Calculations on In3CuPd4 (P4/mmm) with r²SCAN yield an optical reflectivity R at 450 nm of 44 %, an optical reflectivity R at 550 nm of 57 %, an optical reflectivity R at 633 nm of 69 % and an optical reflectivity R at 650 nm of 71 %.